crystal; symmetry; system; method; mean density of states in a window of roughly ±0.4 eV centred on EF [states/eV per atom]
PtNi₃Si₈; P4/mmm, tetragonal; -; PBE; 0.301
MgYAg; P31m, trigonal; neutral Mg-site vacancy, 27-site supercell; r²SCAN; 0.808